DFT results

## SnSc$_{2}$CaO$_{6}$ (R3)
PBEsol results
Debye characteristic temperature from elastic data: 561.9 K

## Al$_{2}$In$_{2}$NSb$_{3}$ (Pmm2)
PBEsol results
Debye characteristic temperature from elastic data: 228.0 K